formula; space group; system; method; remark; total spin magnetic moment of the cell [Bohr magnetons]; maximum local spin moment [Bohr magnetons]
Al4GeO8; C2/m; Zn(Al) (4-fold site), Zn doping level: 25%; GGA-PBE; -; 0.998; 0.335
zircon-type lutetium orthovanadate; I41/amd; Vac(Lu)^×, 36-atom host supercell; GGA-PBE; -; 3; 0.263
bütschliite CaK2C2O6; -; Al(C), Al doping level: 12.5%; GGA-PBEsol; doubtful: the moment doesn't fit the electron count, so bands are partly filled on this k-mesh; 0.713; 0.080
ZrHf2S6; P-3m1; As(S) (site 2 of 3), substituted fraction x = 1/24; PBE+D3(BJ); doubtful: the moment doesn't fit the electron count, so bands are partly filled on this k-mesh; 0.641; 0.132